DFT results

crystal	space group	case	method	remark	theoretical minimum vertical band gap [eV]
Rb3NaH4Po4	Imm2, No. 44	-	HSE06	doubtful	0.697
SrCaS2	R-3m, No. 166	biaxially strained by +1% in the (10-10) plane	HSE06	-	4.132